DFT results

When CuPt<sub>12</sub>Re<sub>3</sub> (P4/mmm) is calculated with MS-PBEl, the density of states within about 0.4 eV of the Fermi level is 1.142 states/eV per atom.
When HgCuAgGeTe<sub>4</sub> (I-4) is calculated with PET-OMAD-S (machine-learned potential), the elastic constant C44 is 21.98 GPa, the Poisson's ratio (Hill average) is 0.358, the longitudinal speed of sound in a polycrystal is 3.186 km/s, the transverse speed of sound in a polycrystal is 1.498 km/s and the elastic Debye temperature is 162.1 K.